{"compound": "orthorhombic TlPb2BiO4", "space_group": "#31", "method": "r2SCAN+rVV10", "formation energy from the elements [eV per atom]": -1.2}
{"compound": "tetragonal SrNb2", "space_group": "#139", "method": "r²SCAN", "formation energy from the elements [eV per atom]": 0.3}
{"compound": "monoclinic Ni2InAlO5", "space_group": "#12", "method": "r2SCAN+U", "formation energy from the elements [eV per atom]": -2.0}
{"compound": "triclinic Fe2AlVO6", "space_group": "#1", "method": "r2SCAN+U", "formation energy from the elements [eV per atom]": -2.3}
{"compound": "triclinic Cu2RuO6", "space_group": "#1", "method": "r²SCAN", "formation energy from the elements [eV per atom]": -0.7}
{"compound": "tetragonal Sc4CS3", "space_group": "#139", "method": "r²SCAN", "formation energy from the elements [eV per atom]": -1.8}
{"compound": "monoclinic BaSnSb2S6", "space_group": "#9", "method": "r²SCAN", "formation energy from the elements [eV per atom]": -0.7}
{"compound": "cubic InGe14As", "space_group": "#216", "method": "r²SCAN", "formation energy from the elements [eV per atom]": 0.1}